Simulation summary

| Formula | Space group | Functional | Remark | Result |
|---|---|---|---|---|
| FrMgSb | P4/nmm | r2SCAN+rVV10 shifted to the HSE06 gap | - | refractive index at long wavelengths 2.78; electronic permittivity 7.72; refractive index at 589 nm 3.33; birefringence at long wavelengths 0.118; birefringence at 589 nm 0.214; onset of direct absorption at 1 per μm 1.76 eV |
| Cs₂Pt(IO₃)₆ | R3̄ | r2SCAN shifted to the HSE06 gap | - | onset of direct absorption at 1 per μm 4.10 eV; computed onset above band gap 0.06 eV; onset of direct absorption at 10 per μm 4.69 eV; direct absorption at 589 nm 0.00 per μm; efficiency of an ideal solar cell 0.5 μm thick by direct absorption 0.0 % |
| NaCd₂AlSe₄ | I4̄2m | r2SCAN meta-GGA | - | r2SCAN gap without the coupling 1.92 eV |
| Y₆Ga₂S₃ | C2/m | r2SCAN meta-GGA | - | nearest neighbours (Y–S) 2.79 Å; nearest neighbours (Y–Ga) 2.86 Å |
| ScHfTaO₆ | P4₂nm | r2SCAN meta-GGA | - | hole mass (in the ab plane) 1.9 m_e; hole mass (along c) 2.3 m_e |
| Mg₃TiTa₃N₈ | R3̄m | r2SCAN meta-GGA | metallic, and in good metals electrons carry most of the heat | bulk over shear modulus 1.41; longitudinal sound speed 7.10 km/s; transverse sound speed 4.29 km/s; mean sound speed 4.74 km/s; Debye temperature 637 K; minimum lattice thermal conductivity 1.8 W/(m K) |
| CsPbScTe3 | P21/m | r2SCAN+rVV10 | - | energy above hull 53 meV/atom; cohesive energy 3.70 eV/atom; density 5.64 g/cm³; formation energy with spin-orbit coupling -1.081 eV/atom |
| SOF2 | P21/c | r2SCAN+rVV10 | - | formation energy -1.65 eV/atom |
| Ca₂Ir₂Si₂C | C2/m | r2SCAN meta-GGA | - | bulk modulus 112 GPa |
| Sr₃In₂Ge₂ | Immm | r2SCAN meta-GGA | - | volume 30.7 Å³/atom |
| LaScPt | P4/nmm | r2SCAN meta-GGA | - | colour CIELAB (L*) 80; colour CIELAB (a*) -5; colour CIELAB (b*) 18; colour CIELAB (C*) 19 |
| C₁₇H₁₆F₂O₂ | P1̄ | r2SCAN+rVV10 | - | electrons per atom (filled shells, C 2p) 2.8; band centre from the valence band top (filled shells, C 2p) -4.80 eV; electrons per atom (filled shells, H 1s) 0.7; band centre from the valence band top (filled shells, H 1s) -5.47 eV; electrons per atom (filled shells, O 2p) 4.7; band centre from the valence band top (filled shells, O 2p) -4.50 eV |